Calculations on NdZn5 (P6/mmm, no. 191) with r2SCAN meta-GGA yield a ħω_p of 4.6 eV, a root-mean-square Fermi velocity of 0.66 ×10⁶ m/s, a spin-summed density of states at the Fermi energy of 0.32 per eV per atom, an electron-phonon coupling parameter λep of 0.51, an electron-phonon coupling parameter for transport of 0.49 and a median phonon energy weighted by α_tr²F(ω)/ω of 11 meV.

With r2SCAN meta-GGA, we obtain for AlB2-type HoB2 a ħω_p of 5.4 eV, a root-mean-square Fermi velocity of 0.69 ×10⁶ m/s, a logarithmic moment ωln of the Eliashberg function of 34 meV, an Allen–Dynes root-mean-square phonon frequency ω2 of 49 meV, an electron-phonon coupling constant λ times mean square phonon energy of 1000 meV² and a phonon energy ħω where cumulative λ(ω) reaches λ/2 of 52 meV.

Calculations on TiPt8 (I4/mmm, no. 139) with PBEsol+SOC yield a ħω_p of 4.7 eV, a root-mean-square Fermi velocity of 0.36 ×10⁶ m/s, a spin-summed density of states at the Fermi energy of 0.96 per eV per atom, an electron-phonon coupling parameter λep of 0.32, an electron-phonon coupling parameter for transport of 0.33 and a median phonon energy weighted by α_tr²F(ω)/ω of 14 meV.

With r2SCAN meta-GGA, we obtain for Nb3AsTe3 (P6_3/m, no. 176) a ħω_p of 1.6 eV, a root-mean-square Fermi velocity of 0.28 ×10⁶ m/s, a logarithmic moment ωln of the Eliashberg function of 15 meV, an Allen–Dynes root-mean-square phonon frequency ω2 of 18 meV, an electron-phonon coupling constant λ times mean square phonon energy of 93 meV² and a phonon energy ħω where cumulative λ(ω) reaches λ/2 of 14 meV.

Calculations on LaIn2Ge (P4mm, no. 99) with r2SCAN meta-GGA yield a plasma frequency along the a axis of 4.2 eV and a c-axis plasma frequency of 2.3 eV.

With r2SCAN meta-GGA, we obtain for SrPd2Ge2 (I4/mmm, no. 139) a ħω_p of 5.5 eV, a root-mean-square Fermi velocity of 0.65 ×10⁶ m/s, a spin-summed density of states at the Fermi energy of 0.53 per eV per atom, an electron-phonon coupling parameter λep of 0.76, an electron-phonon coupling parameter for transport of 0.82 and a median phonon energy weighted by α_tr²F(ω)/ω of 7.8 meV.

With r2SCAN meta-GGA, we obtain for BaIr2In9 (P6/mmm, no. 191) a ħω_p of 2.8 eV, a root-mean-square Fermi velocity of 0.69 ×10⁶ m/s, a logarithmic moment ωln of the Eliashberg function of 7.8 meV, an Allen–Dynes root-mean-square phonon frequency ω2 of 10 meV, an electron-phonon coupling constant λ times mean square phonon energy of 25 meV² and a phonon energy ħω where cumulative λ(ω) reaches λ/2 of 8.2 meV.

With r2SCAN meta-GGA, we obtain for HfTi3N4 (Pm-3m) a ħω_p of 7.6 eV, a root-mean-square Fermi velocity of 0.74 ×10⁶ m/s, a logarithmic moment ωln of the Eliashberg function of 28 meV, an Allen–Dynes root-mean-square phonon frequency ω2 of 36 meV, an electron-phonon coupling constant λ times mean square phonon energy of 1100 meV² and a phonon energy ħω where cumulative λ(ω) reaches λ/2 of 25 meV.

With r2SCAN meta-GGA, we obtain for Zr3NiO (Cmcm, no. 63) a ħω_p of 3.3 eV, a root-mean-square Fermi velocity of 0.33 ×10⁶ m/s, a logarithmic moment ωln of the Eliashberg function of 14 meV, an Allen–Dynes root-mean-square phonon frequency ω2 of 20 meV, an electron-phonon coupling constant λ times mean square phonon energy of 250 meV² and a phonon energy ħω where cumulative λ(ω) reaches λ/2 of 17 meV.

With PBEsol+SOC, we obtain for SrZnSn (P63/mmc) a plasma frequency along the a axis of 1.9 eV and a c-axis plasma frequency of 0.92 eV.

Calculations on Nb4CoSi (P4/mcc, no. 124) with r2SCAN meta-GGA yield a ħω_p of 2.7 eV, a root-mean-square Fermi velocity of 0.22 ×10⁶ m/s, a spin-summed density of states at the Fermi energy of 0.94 per eV per atom, an electron-phonon coupling parameter λep of 0.73, an electron-phonon coupling parameter for transport of 0.74 and a median phonon energy weighted by α_tr²F(ω)/ω of 18 meV.

Calculations on TaRu7 (P-6m2, no. 187) with r2SCAN meta-GGA yield a ħω_p of 5.9 eV, a root-mean-square Fermi velocity of 0.42 ×10⁶ m/s, a spin-summed density of states at the Fermi energy of 1.06 per eV per atom, an electron-phonon coupling parameter λep of 0.74, an electron-phonon coupling parameter for transport of 0.72 and a median phonon energy weighted by α_tr²F(ω)/ω of 21 meV.

Calculations on Ca2Rh5B4 (Fmmm, no. 69) with r2SCAN meta-GGA yield a plasma frequency along the a axis of 3.5 eV, an ωp (E ∥ b) of 3.3 eV and a c-axis plasma frequency of 3.8 eV.

With r2SCAN meta-GGA, we obtain for NiAs-type IrSb a ħω_p of 6.7 eV, a root-mean-square Fermi velocity of 0.87 ×10⁶ m/s, a spin-summed density of states at the Fermi energy of 0.44 per eV per atom, an electron-phonon coupling parameter λep of 0.89, an electron-phonon coupling parameter for transport of 0.90 and a median phonon energy weighted by α_tr²F(ω)/ω of 6.9 meV.

With PBEsol+SOC, we obtain for CaLaSn2 (Amm2, no. 38) a ħω_p of 2.5 eV, a root-mean-square Fermi velocity of 0.31 ×10⁶ m/s, a spin-summed density of states at the Fermi energy of 0.74 per eV per atom, an electron-phonon coupling parameter λep of 0.37, an electron-phonon coupling parameter for transport of 0.39 and a median phonon energy weighted by α_tr²F(ω)/ω of 12 meV.

With r2SCAN meta-GGA, we obtain for Ti2CN (R-3m, no. 166) a ħω_p of 6.3 eV, a root-mean-square Fermi velocity of 0.68 ×10⁶ m/s, a spin-summed density of states at the Fermi energy of 0.33 per eV per atom, an electron-phonon coupling parameter λep of 0.46, an electron-phonon coupling parameter for transport of 0.60 and a median phonon energy weighted by α_tr²F(ω)/ω of 41 meV.

Calculations on LiSr4Tm3Se8 (R-3m, no. 166) with r2SCAN meta-GGA yield a ħω_p of 3.3 eV, a root-mean-square Fermi velocity of 0.69 ×10⁶ m/s, a logarithmic moment ωln of the Eliashberg function of 14 meV, an Allen–Dynes root-mean-square phonon frequency ω2 of 16 meV, an electron-phonon coupling constant λ times mean square phonon energy of 55 meV² and a phonon energy ħω where cumulative λ(ω) reaches λ/2 of 14 meV.

With r2SCAN meta-GGA, we obtain for C14 Cu2Cd a ħω_p of 7.0 eV, a root-mean-square Fermi velocity of 0.89 ×10⁶ m/s, a spin-summed density of states at the Fermi energy of 0.34 per eV per atom, an electron-phonon coupling parameter λep of 0.29, an electron-phonon coupling parameter for transport of 0.29 and a median phonon energy weighted by α_tr²F(ω)/ω of 12 meV.

Calculations on Sc5MgZn6 (Immm) with r2SCAN meta-GGA yield a ħω_p of 3.5 eV, a root-mean-square Fermi velocity of 0.38 ×10⁶ m/s, a logarithmic moment ωln of the Eliashberg function of 15 meV, an Allen–Dynes root-mean-square phonon frequency ω2 of 19 meV, an electron-phonon coupling constant λ times mean square phonon energy of 110 meV² and a phonon energy ħω where cumulative λ(ω) reaches λ/2 of 14 meV.

Calculations on Rh7Zn5B3 (Pmma, no. 51) with DFT (PBEsol) yield a plasma frequency along the a axis of 3.4 eV, an ωp (E ∥ b) of 5.2 eV and a c-axis plasma frequency of 2.2 eV.

With PBEsol+SOC, we obtain for HfTi7N8 (Fm-3m, no. 225) a ħω_p of 7.1 eV, a root-mean-square Fermi velocity of 0.68 ×10⁶ m/s, a spin-summed density of states at the Fermi energy of 0.40 per eV per atom, an electron-phonon coupling parameter λep of 0.71, an electron-phonon coupling parameter for transport of 0.92 and a median phonon energy weighted by α_tr²F(ω)/ω of 30 meV.

Calculations on Mg2PdIn (P4/mmm, no. 123) with r2SCAN meta-GGA yield a ħω_p of 7.1 eV, a root-mean-square Fermi velocity of 1.22 ×10⁶ m/s, a spin-summed density of states at the Fermi energy of 0.25 per eV per atom, an electron-phonon coupling parameter λep of 0.26, an electron-phonon coupling parameter for transport of 0.28 and a median phonon energy weighted by α_tr²F(ω)/ω of 11 meV.

Calculations on LaPtAuGa2 (P4/nmm, no. 129) with PBEsol+SOC yield a ħω_p of 4.1 eV, a root-mean-square Fermi velocity of 0.47 ×10⁶ m/s, a spin-summed density of states at the Fermi energy of 0.59 per eV per atom, an electron-phonon coupling parameter λep of 0.73, an electron-phonon coupling parameter for transport of 0.77 and a median phonon energy weighted by α_tr²F(ω)/ω of 7.2 meV.

With r2SCAN meta-GGA, we obtain for Pd3Te4 (Fd-3m, no. 227) a ħω_p of 3.6 eV, a root-mean-square Fermi velocity of 0.46 ×10⁶ m/s, a spin-summed density of states at the Fermi energy of 0.60 per eV per atom, an electron-phonon coupling parameter λep of 0.45, an electron-phonon coupling parameter for transport of 0.45 and a median phonon energy weighted by α_tr²F(ω)/ω of 11 meV.